Calculated properties

[PBEsol] As2 In3 Sb1 (110) surface (Cmc2₁, no. 36), 4.3 Å film: ionization potential = 5.21 eV
[HISS] Se1 Zn1 (112̄0) surface (R3m, no. 160), 8.0 Å film: ionization potential = 6.75 eV; vs expt.: Se1 Zn1 (F-43m): ionisation energy = 6.7 eV (approximate)
[PBEsol] S4 Te1 Zr1, freestanding sheet: ionization potential = 6.03 eV
[r2SCAN] Br2 Cl3 Tl5 (010) surface (C2/m, no. 12), 8.8 Å film: ionization potential = 5.63 eV